DFT results

- Ir2Ta (space group Pnma): SevenNet-0 (machine-learned potential) G_H 30.95 GPa, Hill Young's modulus E_H 89.63 GPa, Voigt-Reuss-Hill Poisson ratio ν_VRH 0.448, polycrystalline longitudinal elastic wave velocity v_l 4.050 km s⁻¹, isotropic aggregate V_S 1.244 km s⁻¹, Θ_D (elastic) 168.7 K
- Cs2NaAsF6 (space group Fm-3m): PET-MAD-S 1.6 (machine-learned potential) G_H 20.78 GPa, Hill Young's modulus E_H 53.09 GPa, elastic modulus C11 62.87 GPa, elastic modulus C12 28.16 GPa, elastic modulus C44 23.45 GPa, Voigt-Reuss-Hill Poisson ratio ν_VRH 0.277
- CuHg2GaS4 (space group Ama2): SevenNet-l3i5 (machine-learned potential) G_H 19.78 GPa, Hill Young's modulus E_H 53.48 GPa, largest normal-mode wavenumber at the simulation cell's Brillouin-zone center 321.7 1/cm, E − E(I-4 ordering) 18.43 meV per atom, Voigt-Reuss-Hill Poisson ratio ν_VRH 0.352, polycrystalline longitudinal elastic wave velocity v_l 3.787 km s⁻¹
- Hg2ZnSe2Te (space group I-4m2): DFT-PBEsol G_H 16.29 GPa, Hill Young's modulus E_H 44.21 GPa, elastic modulus C11 79.13 GPa, elastic modulus C12 30.81 GPa, elastic modulus C13 44.75 GPa, elastic modulus C33 64.65 GPa
- ordered Cd0.6Hg0.4S0.6Te0.4 (space group I-4m2): DFT (r2SCAN) G_H 12.68 GPa, Hill Young's modulus E_H 35.11 GPa, elastic modulus C11 78.39 GPa, elastic modulus C12 31.53 GPa, elastic modulus C13 44.68 GPa
- Ba2CoAgN2 (space group Pmmm): MACE-MPA-0 (machine-learned potential) G_H 22.48 GPa, Hill Young's modulus E_H 59.34 GPa, largest normal-mode wavenumber at the simulation cell's Brillouin-zone center 674.1 1/cm, Voigt-Reuss-Hill Poisson ratio ν_VRH 0.320, polycrystalline longitudinal elastic wave velocity v_l 3.693 km s⁻¹, isotropic aggregate V_S 1.902 km s⁻¹
- In3Ga3P2As4 (space group P3m1): DFT (r2SCAN) G_H 37.72 GPa, Hill Young's modulus E_H 95.29 GPa, elastic modulus C11 120.0 GPa, elastic modulus C12 44.70 GPa, elastic modulus C13 31.49 GPa
- YScTe (space group P4/nmm): PET-MAD-S 1.6 (machine-learned potential) G_H 23.63 GPa, Hill Young's modulus E_H 63.51 GPa, elastic modulus C11 82.11 GPa, elastic modulus C12 74.52 GPa, elastic modulus C13 43.96 GPa, elastic modulus C33 120.8 GPa
- KMg4Bi3 (space group P4/mmm): DFT-PBEsol G_H 8.48 GPa, Hill Young's modulus E_H 22.68 GPa, elastic modulus C11 55.70 GPa, elastic modulus C12 9.18 GPa, elastic modulus C13 11.17 GPa
- SbAs3Te6 (space group P2_1/m): PET-MAD-S 1.6 (machine-learned potential) G_H 7.58 GPa, Hill Young's modulus E_H 19.30 GPa, Voigt-Reuss-Hill Poisson ratio ν_VRH 0.272, polycrystalline longitudinal elastic wave velocity v_l 2.082 km s⁻¹, isotropic aggregate V_S 1.164 km s⁻¹, Θ_D (elastic) 120.3 K
- ordered SrS0.25Se0.75 (space group Cmmm): PET-OMAD-S (machine-learned potential) G_H 28.66 GPa, Hill Young's modulus E_H 71.69 GPa, Voigt-Reuss-Hill Poisson ratio ν_VRH 0.251, polycrystalline longitudinal elastic wave velocity v_l 4.403 km s⁻¹, isotropic aggregate V_S 2.539 km s⁻¹, Θ_D (elastic) 273.4 K
- ScPt6Zn (space group P4/mmm): SevenNet-l3i5 (machine-learned potential) G_H 64.95 GPa, Hill Young's modulus E_H 176.1 GPa, elastic modulus C11 265.6 GPa, elastic modulus C12 173.5 GPa, elastic modulus C13 170.5 GPa, elastic modulus C33 267.5 GPa